Calculated properties

Formula	Symmetry	Theory	Result
tetragonal Al4Gd2PtSi2	I4/mmm, tetragonal	r²SCAN	maximum local moment m_max 7.15 μB; volume magnetization μ_0M 0.00 T; magnitude of the spin polarization at the Fermi level 0.0 %; energy of the lowest non-ferromagnetic order relative to the ferromagnetic state -21 meV per magnetic atom
Si5O9Br2	R3m	r²SCAN	volume 21.8 Å3/atom